- hydroxylated monoclinic HfO2(-111), with 2.3 terminal OH and 2.3 bridging OH per nm², reaction Ru(dmbd)(CO)3 → Ru(dmbd)(CO)2* + CO (Ru(dmbd)(CO)3 = tricarbonyl(2,3-dimethylbutadiene)ruthenium), 1.31 nm² cell: rev-vdW-DF2//r2SCAN+rVV10 (remark: not checked against measurements) ΔE<sub>r</sub> for forming the adsorbed products from the non-interacting reactants -0.08 eV, ΔE, separated reactants → separated products 0.48 eV, energy required to desorb the gaseous product 0.56 eV